LDA predicts that the Co2NiSi6 (110) surface in Immm (6.1 Å film) has an electronic density of states near the Fermi level (within about 0.2 eV) of 0.310 states/eV per atom.
PBE predicts that ScTiB4 in Immm has a mean interatomic distance between scandium and its 12 nearest neighbouring atoms of 2.456 Å.
LDA predicts that the Ag3Al (100) surface in Pmmn (9.2 Å film) (remark: doubtful) has an electronic density of states near the Fermi level (within about 0.2 eV) of 0.328 states/eV per atom.
LDA gives a (100) thin film of ReCoB (about 8 Å thick, with Pd for the outermost Co) an electronic density of states near the Fermi level (within about 0.2 eV) of 0.671 states/eV per atom.
TPSS gives iodine-site tellurium (Te_I) in vacancy-ordered double perovskite cesium platinum iodide (16.7% Te) a total magnetization of the cell of 1 Bohr magnetons and a maximum atom-resolved spin moment of 0.404 Bohr magnetons.
LDA predicts that a neutral Hf vacancy (site 2 of 2) in Hf3ZrO8 in I-42m (24-atom cell) has a total magnetization of the cell of 4 Bohr magnetons and a maximum atom-resolved spin moment of 0.386 Bohr magnetons.
LDA gives As substituting for Ge (next to 4 Si) in SiGe in P-3m1 (1 in 16) (remark: doubtful) a total magnetization of the cell of 0.001 Bohr magnetons and a maximum atom-resolved spin moment of 0.000 Bohr magnetons.
PBEsol predicts that ordered Sn0.5Si2.5C in P-42m has a ρ_calc of 3.765 g cm⁻³, a mean nearest-neighbor separation of 2.090 Å, a unit-cell edge length a of 4.409 Å, a c-axis lattice parameter of 6.423 Å, a mean interatomic distance between tin and its 4 nearest neighbouring atoms of 2.869 Å and a mean interatomic distance between carbon and its 4 nearest neighbouring atoms of 1.886 Å.
PBEsol gives niobium-site molybdenum (Mo_Nb) in hexagonal niobium diboride (1 in 8) an electronic density of states near the Fermi level (within about 0.4 eV) of 0.322 states/eV per atom.
PBE predicts that Al substituting for Zn in MgZnF4 in Cmmm (1 in 4) has a unit-cell edge length a of 6.669 Å, a cell parameter along the b axis of 6.742 Å, a c-axis lattice parameter of 3.168 Å, an average bond length at the dopant site (6 nearest neighbors) of 1.865 Å and a volumetric strain based on volume per atom of 0.818 %.
rigid-ion Morse (force field) predicts that ordered Ge0.5Si0.5O2 in Cmmm has an average volume per atom of 8.9 A^3/atom.
PBEsol predicts that the TiCrC2 (11-20) surface in R-3m (8.8 Å film) (remark: doubtful) has a surface energy per unit area of 3.07 J/m².
PBEsol gives the ordered Zr0.5Ti0.5O2 (001) surface in I41/a (10.4 Å film) a mean nearest-neighbor separation of 1.884 Å, a vertical distance between the film's topmost and bottommost nuclei of 9.647 Å and a shortest interatomic distance d_min of 1.841 Å.
PET-OMat-S (machine-learned potential) gives PtNiGeSi in P21/m an incompressibility of 142 GPa.
PBE gives Hf3Ge3N8 in R3 a computed max. energy gap near EF of 1.144 eV and a computed energy gap between occupied and unoccupied states of 1.144 eV.
PBEsol predicts that a two-dimensional structure of indium monotelluride has an EA of 3.79 eV.